DFT results

Formula & Case & Method & Remark & Initial-state O 1s binding energy relative to the average for oxygen in the defect-free film [eV] & Initial-state contribution to the O 1s binding energy shift, referenced to the same atom with no defect present [eV] \\
\hline
amorphous InGaZnO$_4$ & O atom (bonded to 2 Ga and 2 Zn; 3.13 Å from the defect) at interstitial H (charge +1; as a hydroxyl; nearest metals In at 2.5 Å, Ga at 2.5 Å, Zn at 2.5 Å, In at 2.5 Å and In at 3.0 Å) & r²SCAN & not checked against measurements; a learned potential made the glass; without the cell's charged background, about 0.2 eV higher per unit of positive charge; with the core hole its sign may differ & 0.70 & 0.10 \\
In-Zn-O in the amorphous phase (In:Zn at. ratio 1:2) & O atom (bonded to 1 In and 3 Zn; to 1 In and 2 Zn without the defect; 3.61 Å from the defect) at an O vacancy holding two H (charge 0; as two H on metals; the missing O was bonded to 4 In; nearest metals In at 2.3 Å, In at 2.6 Å, In at 2.6 Å, In at 2.8 Å and Zn at 3.0 Å) & r²SCAN & not checked against measurements; a learned potential made the glass; with the core hole its sign may differ & 0.50 & 0.44 \\
amorphous InGaZnO_x (In/Ga/Zn molar ratio 2/1/1) & O atom (bonded to 1 In, 2 Ga and 1 Zn; 2.40 Å from the defect) at an O vacancy (charge 0; the missing O was bonded to 2 Ga and 1 Zn; nearest metals Ga at 1.4 Å, Ga at 1.5 Å, Zn at 2.1 Å, Ga at 2.8 Å and Ga at 3.7 Å) & r²SCAN & not checked against measurements; a learned potential made the glass; with the core hole its sign may differ & 0.41 & 0.06 \\